Computed values

At the RPA@PBEsol level, Fe2AlGe [P4/mmm] (remark: doubtful: it includes the strain energy of another functional's geometry) shows an energy of mixing from FeAl and FeGe in the Pm-3m structure of -47.70 meV/atom.